First-principles data

formula; symmetry; method; room-temperature resistivity [μΩ-cm]
Zr3Cu2Zn; Fd-3m; r²SCAN; 240.0
DyZn12; I4/mmm; r²SCAN; 10.0
As2La6P3Se; C2/m; r²SCAN; 28.0
MgPd2Sc; P4/mmm; r²SCAN; 8.6